r2SCAN meta-GGA predicts that a neutral Sb_i center in monoclinic BaMg2Sb2 (space group C2/c, #15) (periodic cell with 40 atoms) has a maximum atomic displacement in the host lattice of 1.154 Å. r2SCAN meta-GGA gives a neutral V_In center (site 1 of 2) in orthorhombic In2NAs (space group Pmc21, #26) (periodic cell with 32 atoms) a maximum atomic displacement in the host lattice of 0.548 Å.